Within r2SCAN, the 96 O atoms in low-density amorphous structure of InGaZnO4 at 4.75 grams per cubic centimetre (defect-free, melt-quenched sample 6) (remark: not checked against measurements; a learned potential made the glass) is found to have an initial-state O 1s core-electron binding energy (CEBE) relative to the mean of all O atoms, averaged across the 13 with bonds to 2 Ga and 1 Zn of 0.06 eV, an initial-state O 1s core-electron binding energy (CEBE) relative to the mean of all O atoms, averaged across the 4 with bonds to 1 Ga and 2 Zn of -0.28 eV, an initial-state O 1s core-electron binding energy (CEBE) relative to the mean of all O atoms, averaged across the 7 with bonds to 2 In and 1 Ga of -0.02 eV, an initial-state O 1s core-level shift (CLS) averaged over the 4 sites bonded to 2 In, 1 Ga and 1 Zn and referenced to the mean binding energy of all O sites of 0.07 eV, an initial-state O 1s core-electron binding energy (CEBE) relative to the mean of all O atoms, averaged across the 6 with bonds to 2 In and 1 Zn of -0.22 eV and an initial-state O 1s core-electron binding energy (CEBE) relative to the mean of all O atoms, averaged across the 5 with bonds to 2 In and 2 Zn of -0.16 eV.
Within RPBE, a F interstitial defect in cubic Al3Sc (scandium trialuminide) [Pm-3m] (remark: not checked against measurements) is found to have a relative formation energy of F (most stable site = 0) under extreme Al-rich conditions, at which a native defect forms at no energy cost of 0.87 eV, a relative formation energy of F (most stable site = 0) under extreme Sc-rich conditions, at which a native defect forms at no energy cost of 0.46 eV and an E_f − E_f,min for F sites at mid-range chemical potentials of 0.09 eV.
Within r2SCAN+rVV10, a Cl atom (bonded to 3 Ru of the surface) of reacted SiMeCl3 (split into CH3Cl2Si (on Ru) and Cl (on Ru)) on clean Ru(0001) surface (adsorbed at an areal density of 0.99/nm²) (remark: other products may be lower) is found to have a d_min(Cl_ads–Ru_surf) of 2.45 Å, a d_max(Cl–Ru) to the surface of 2.51 Å and a z coordinate relative to the highest non-hydrogen atom of the slab without adsorbate of 1.9 Å.
Within detailed balance with unit sticking on rev-vdW-DF2, Al(C2H5)3 adsorbed on Al-terminated θ-CuAl2(001) (remark: this method missed its lab check on binding energies) is found to have a log₁₀ of the desorption rate coefficient in s⁻¹ at 200 °C of 5.5, a log₁₀ of the desorption rate coefficient in s⁻¹ at 300 °C of 7.7 and a log₁₀ of the desorption rate coefficient in s⁻¹ at 400 °C of 9.1.
Within CCSD(T)//ωB97X-D3(BJ), the gas-phase dissociative ionization e⁻ + CuCl(SMe2) → Cu(SMe2)⁺ + Cl + 2 e⁻ (remark: not checked against measurements) is found to have a thermochemical threshold Eth(0 K) of 10.69 eV.
Within CCSD(T)//ωB97X-D3(BJ), the gas-phase DEA channel SnH2(PH3) + e⁻ → SnH2⁻ + PH3 (remark: not checked against measurements) is found to have a thermochemical threshold Eth(0 K) of -0.60 eV.
Within ωB97M-V/SMD//B3LYP-D4 with 12 explicit outer waters and a learned potential's vibrations, the aqueous conversion of [TaF(OH)5]⁻ (octahedral, singlet) to [TaOF(OH)3(H2O)]⁻ (octahedral, singlet) (balanced by liquid water) (remark: not checked against measurements; unsure by about 10 kJ/mol) is found to have a Gibbs energy change under standard-state conditions at 25 °C of 0.0 kJ mol⁻¹.
Within HSE06-D3(BJ)//r2SCAN+rVV10, the ligand transfer F* + TiCl4 → Cl* + TiFCl3, which hands Cl to the added Hf atom (originally bonded to 6 F) on HfF4(100) with one added HfF4 unit (simulation cell with a 1.52 nm² cross-section parallel to the surface) (remark: r2SCAN+rVV10 missed its lab check on barriers; a higher saddle may lie on the way) is found to have an activation barrier relative to the adsorbed state of 0.07 eV, a relative energy of the transition state, with the separated reactants as zero of -0.97 eV, a backward barrier from the adsorbed product state of 0.08 eV and an effective barrier including desorption, defined as the largest rise from any state to a later state of 1.09 eV.
Within r2SCAN+rVV10, Ruddlesden-Popper-type Ba3Ti2O7 (stress-free, space group Fmm2, the ideal Ruddlesden-Popper cell's axes a ≤ b) (remark: not checked against measurements; functionals disagree on how polar it is) is found to have a mean Ti polar displacement along the a axis of 0.089 Å, a polar displacement parallel to b averaged over titanium sites of 0.089 Å and an average Ti polar off-centering along c of 0.000 Å.
CaF2 [Fm-3m] (fluorite-type structure, in shear on (111) along [11-2], other stresses relaxed) was studied in RPBE (remark: past the first instability in r2SCAN), where its τ_true at shear strain γ = 17.5% equals 4.66 GPa, its τ_true at shear strain γ = 19.2% equals 4.56 GPa and its τ_true at shear strain γ = 21% equals 4.23 GPa.
Within optB88-vdW//rev-vdW-DF2, the reaction CHNH2* → CNH2* + H* on Mo/N-terminated β-Mo2N(001) (remark: not checked against measurements) is found to have a ΔEr (each adsorbed species calculated separately) of -0.45 eV.
Within transition-state theory on r2SCAN+rVV10, the reaction N-H* + BCl3 → N-BCl2* + HCl on a-Si3N4 surface bearing 4.3 NH2 groups and 4.3 NH groups per nm² (10 Pa gas pressure, 1.16 nm² cell) (remark: this method missed its lab check on sticking probabilities; includes a surface proton's move; its edge-sharing tetrahedra may be unusually reactive; one patch of a glass that a learned potential made; the slab has a lower form) is found to have a kB T² d ln k/dT for the reaction from the adsorbed state at 250 °C of 0.45 eV, a log10 of the pre-exponential factor for the reaction from the adsorbed state in s⁻¹ at 250 °C of 12.0 and a log10[k(250 °C)/s⁻¹] for the adsorbed precursor state reacting of 7.7.